At the r2SCAN level, V2Pt9Au (P4/mmm) shows a nearest neighbours (V–Pt) of 2.66 Å, a nearest neighbours (Pt–Pt) of 2.74 Å and a nearest neighbours (Pt–Au) of 2.76 Å.

At the r2SCAN level, ZnIn2Ga9 (P4/mmm) shows a nearest neighbours (Ga–Ga) of 2.71 Å, a nearest neighbours (Zn–Ga) of 2.71 Å and a nearest neighbours (In–Ga) of 2.98 Å.

At the r2SCAN level, Y2AuZn3Al4 (P-4m2) shows a nearest neighbours (Zn–Al) of 2.42 Å, a nearest neighbours (Au–Al) of 2.53 Å and a nearest neighbours (Y–Zn) of 3.16 Å.

According to r2SCAN, LaWB4 (Pbam) has a nearest neighbours (B–B) of 1.75 Å, a nearest neighbours (W–B) of 2.41 Å and a nearest neighbours (La–B) of 2.79 Å.

At the r2SCAN level, La2Co5Ga4 (Fmmm) shows a nearest neighbours (Co–Ga) of 2.38 Å and a nearest neighbours (La–Ga) of 3.15 Å.

At the r2SCAN level, RbK(BH4)2 (R-3m) shows a nearest neighbours (B–H) of 1.22 Å, a nearest neighbours (K–H) of 2.74 Å and a nearest neighbours (Rb–H) of 2.92 Å.

At the r²SCAN+rVV10 level, Rb2NaGeAs2 (Ibam) shows a nearest neighbours (Ge–As) of 2.63 Å, a nearest neighbours (Na–As) of 2.96 Å and a nearest neighbours (Rb–As) of 3.48 Å.

At the r2SCAN level, Rh3B2 (Fdd2) shows a nearest neighbours (Rh–B) of 2.08 Å.

At the r2SCAN level, SnP4 (P2_1/c) shows a nearest neighbours (P–P) of 2.19 Å and a nearest neighbours (Sn–P) of 2.84 Å.

According to r²SCAN+rVV10, SrPtSb (I4_1md) has a nearest neighbours (Pt–Sb) of 2.61 Å and a nearest neighbours (Sr–Pt) of 3.42 Å.

According to r²SCAN+rVV10, NH4CN7 (P2_1) has a nearest neighbours (H–N) of 1.02 Å, a nearest neighbours (N–N) of 1.13 Å and a nearest neighbours (C–N) of 1.33 Å.

According to r2SCAN, Ta5Fe4Ru (P4/mmm) has a nearest neighbours (Ta–Fe) of 2.63 Å and a nearest neighbours (Ta–Ru) of 2.73 Å.

According to r2SCAN, Ca2Au4Zn3Al (P-4m2) has a nearest neighbours (Au–Zn) of 2.51 Å, a nearest neighbours (Au–Al) of 2.59 Å and a nearest neighbours (Ca–Zn) of 3.30 Å.

At the r2SCAN level, Y3Ag2Al (P4/mmm) shows a nearest neighbours (Y–Ag) of 3.11 Å and a nearest neighbours (Y–Al) of 3.13 Å.

According to r2SCAN, MgHfNiRh (F-43m) has a nearest neighbours (Hf–Rh) of 2.71 Å and a nearest neighbours (Mg–Ni) of 2.71 Å.

At the r²SCAN+rVV10 level, La6Sb3As2Se (C2/m) shows a nearest neighbours (La–As) of 3.08 Å, a nearest neighbours (La–Se) of 3.15 Å and a nearest neighbours (La–Sb) of 3.19 Å.

At the r2SCAN level, SrV3O9 (C222_1) shows a nearest neighbours (V–O) of 1.62 Å and a nearest neighbours (Sr–O) of 2.57 Å.

At the r2SCAN level, Ti3NbIn2 (Cmmm) shows a nearest neighbours (Ti–Nb) of 2.76 Å and a nearest neighbours (Ti–In) of 2.86 Å.

According to r2SCAN, Ni3AuO (Pm-3m) has a nearest neighbours (Ni–O) of 1.93 Å and a nearest neighbours (Ni–Au) of 2.73 Å.

At the r²SCAN+rVV10 level, Pt5RhSe12 (C2/m) shows a nearest neighbours (Rh–Se) of 2.49 Å and a nearest neighbours (Pt–Se) of 2.51 Å.

At the r²SCAN+rVV10 level, C22H28N2NiO10 (P-1) shows a nearest neighbours (H–O) of 0.97 Å, a nearest neighbours (H–C) of 1.08 Å, a nearest neighbours (C–O) of 1.26 Å, a nearest neighbours (N–C) of 1.33 Å, a nearest neighbours (C–C) of 1.37 Å and a nearest neighbours (Ni–O) of 1.99 Å.

At the r2SCAN level, Li2CoZnH6 (P-3m1) shows a nearest neighbours (Co–H) of 1.57 Å, a nearest neighbours (Zn–H) of 1.89 Å and a nearest neighbours (Li–H) of 2.01 Å.

At the r2SCAN level, MgTi2FeIr2Ga2 (P-4m2) shows a nearest neighbours (Ti–Fe) of 2.60 Å, a nearest neighbours (Ti–Ir) of 2.60 Å, a nearest neighbours (Fe–Ga) of 2.62 Å, a nearest neighbours (Ir–Ga) of 2.62 Å and a nearest neighbours (Mg–Ga) of 2.69 Å.

At the r2SCAN level, K2Ag2TeO6 (C2/m) shows a nearest neighbours (Te–O) of 1.93 Å, a nearest neighbours (Ag–O) of 2.19 Å and a nearest neighbours (K–O) of 2.67 Å.

At the r²SCAN+U level, RbPb2MoF8 (P2/m) shows a nearest neighbours (Mo–F) of 2.07 Å, a nearest neighbours (Pb–F) of 2.41 Å and a nearest neighbours (Rb–F) of 2.71 Å.

At the r2SCAN level, TiVWMn (F-43m) shows a nearest neighbours (Ti–Mn) of 2.63 Å, a nearest neighbours (Ti–V) of 2.63 Å and a nearest neighbours (V–W) of 2.63 Å.

At the r2SCAN level, Ru2Rh (C2/m) shows a nearest neighbours (Ru–Ru) of 2.61 Å and a nearest neighbours (Ru–Rh) of 2.63 Å.

At the r2SCAN level, Na2YTiS4 (P2/m) shows a nearest neighbours (Ti–S) of 2.55 Å, a nearest neighbours (Y–S) of 2.71 Å and a nearest neighbours (Na–S) of 2.81 Å.

According to r2SCAN, PdGeTeO6 (P-31c) has a nearest neighbours (Ge–O) of 1.90 Å, a nearest neighbours (Te–O) of 1.93 Å and a nearest neighbours (Pd–O) of 2.25 Å.

At the r2SCAN level, TlBa3IrO6 (R-3c) shows a nearest neighbours (Ir–O) of 2.06 Å, a nearest neighbours (Tl–O) of 2.38 Å and a nearest neighbours (Ba–O) of 2.72 Å.

According to r2SCAN, Pd4Ag3Ga (I4/mmm) has a nearest neighbours (Pd–Ag) of 2.67 Å and a nearest neighbours (Pd–Ga) of 2.67 Å.

At the r2SCAN level, CaLaCu (Cmcm) shows a nearest neighbours (Cu–Cu) of 2.68 Å, a nearest neighbours (La–Cu) of 3.02 Å and a nearest neighbours (Ca–Cu) of 3.38 Å.